Calculated properties

According to DD-PBE0 on HSE06 geometries, the point defect P_O in wurtzite OZn (charge 0, spin 1/2, about C1 symmetry, nucleus: Zn with 3 O at 1.95 to 1.98 Å and 1 P at 2.29 Å, 2.29 Å from the atom with the most spin) has a quadrupole coupling eQVzz/h of ⁶⁷Zn of 14.4 MHz and a net spin on the atom (in its Voronoi cell) of 0.053 electrons.
According to PBEsol on HSE06 geometries, the (F_O–Li_Zn) defect complex in GaInO4Zn in P2/m (Ga and Zn ordered in rows, charge +2, spin 1, on the O site with 3 In and 1 Zn at a mean 2.12 Å, about C1 symmetry, nucleus: Zn with 4 O at 1.93 to 1.99 Å, 2.55 Å from the atom with the most spin) has a quadrupole coupling eQVzz/h of ⁶⁷Zn of -5.68 MHz and a net spin on the atom (in its Voronoi cell) of 0.028 electrons.